At the r²SCAN+rVV10 level, a Co-on-Pd substitution (Co_Pd) (site 1 of 2) in TiAl3-type Pd3In (on 1 of 24 sublattice sites) (remark: doubtful: the cell isn't fully relaxed) shows a density of states within about 0.4 eV of the Fermi level of 0.418 states/eV per atom, a spin polarisation near the Fermi level of -8.66 %, a net spin moment of the cell of 2.474 μB and a largest spin moment on one atom of 2.274 μB.
According to rSCAN, a neutral Zn-on-Hf antisite (Zn_Hf) in YHf2Zn6 in #191 (27-atom supercell, elemental reference states) (remark: doubtful: it includes the strain energy of another functional's geometry) has a formation energy of 1.5 eV.
According to DFT-PBEsol, the (11-20) surface of Ga2Al2NP3 in #160 (thickness t = 5.5 Å) has an ionization energy of 5.4 eV.
At the DFT (r2SCAN) level, SnSi2Ge3 in #9 shows a lattice constant a of 7.008 Å, a lattice constant b of 12.16 Å and a lattice constant c of 6.999 Å.
According to hybrid DFT (HSE06), Hg8Zn4Se6Te3S3 in #8 (remark: doubtful: it includes the strain energy of another functional's geometry) has an energy of mixing from Hg4Zn2Se3Te3 and Hg4Zn2Se3S3 in the P3m1 structure of 6.224 meV/atom.
According to vdW-DF3-opt1, La substituting for Nb (next to 5 Au and 9 Nb) in Nb3Au2 in I4/mmm (1 in 15) has a density of states within about 0.4 eV of the Fermi level of 0.714 states/eV per atom.
At the r²SCAN+SOC level, Pt4CuSn in #12 shows a formation energy of -0.2 eV/atom.
At the PET-MAD-S 1.6 (machine-learned potential) level, La2Au3GaAl4 in P-4m2 shows a formation energy of -0.8 eV/atom.
At the DFT (r2SCAN) level, InGaAl2N4 in #12 shows a lattice constant a of 10.01 Å, a lattice constant b of 2.998 Å, a lattice constant c of 5.232 Å, a density of 6.325 g/cm³, a mean distance to the nearest neighbour of 2.055 Å and a β of the conventional cell of 99.91 °.
At the hybrid DFT (HSE06) level, a neutral B-on-Al antisite (B_Al) (site 1 of 2) in GaAl2B3N6 in #6 (24-atom simulation cell) shows a mean outward shift of the defect site's first shell of neighbours of -0.140 Å and a largest shift of a host atom of 0.221 Å.
According to DFT-PBEsol, a Pb-on-In substitution (Pb_In) in Cu5In in #189 (on 1 of 6 sublattice sites) has a substitution energy of 1.0 eV.
According to DFT-PBEsol, a neutral Sr-on-Te antisite (Sr_Te) in strontium tellurate (SrTeO4) in #15 (24-atom simulation cell) (remark: doubtful: two programs disagree under PBEsol) has a largest spin moment on one atom of 0.610 μB.
According to HSE12, the (10-10) surface of Nb2RhAl3 in #194 (thickness t = 4.5 Å) has a calculated band gap of 0.0 eV.
According to hybrid DFT (HSE06), a neutral missing Te atom (v_Te) (site 2 of 2) in Tl2Cu2GeTe4 in #42 (36-atom supercell, elemental reference states) (remark: doubtful: it includes the strain energy of another functional's geometry) has a formation energy of 1.4 eV.
At the HSE06@PBE level, a neutral Rb-on-Cs antisite (Rb_Cs) in CsRbH2 in #123 (32-atom simulation cell) shows a calculated widest gap near the Fermi level of 3.234 eV and a calculated gap between filled and empty levels of 3.234 eV.
According to HSE12, SrPb3Cu2O6 in #5 (remark: doubtful) has a largest spin moment on one atom of 0.646 μB.
According to DFT (LDA), a Bi-on-Te substitution (Bi_Te) (site 1 of 3) in Cd7S3SeTe3 in #8 (on 1 of 9 sublattice sites) (remark: doubtful) has a net spin moment of the cell of 0.000 μB and a largest spin moment on one atom of 0.000 μB.
At the MS-PBEl level, a Cd-on-Ir substitution (Cd_Ir) in IrSn in #164 (on 1 of 18 sublattice sites) shows a density of states within about 0.4 eV of the Fermi level of 0.398 states/eV per atom.
At the DFT-PBEsol level, the (110) surface of YTi2Ru3 in #123 (thickness t = 8.8 Å) shows a work function of 4.0 eV.
At the hybrid DFT (HSE06) level, the (001) surface of PtCu3Zn in #12 (thickness t = 16.5 Å) shows a calculated band gap of 0.0 eV.
At the TM level, the (11-20) surface of Mg2Cd3Se3Te2 in #160 (thickness t = 4.4 Å) shows a calculated band gap of 2.5 eV.
At the hybrid DFT (HSE06) level, a sheet of InGa3Se3S (remark: doubtful) shows an ionization energy of 6.5 eV.
At the BLYP level, HfScNbB6 in #187 shows a formation energy of -0.8 eV/atom.
At the DFT (r2SCAN) level, a (10-10) film of FePt2 (about 15 Å thick, with Mn for the outermost Fe) shows a net magnetic moment of 1.4 μB/atom.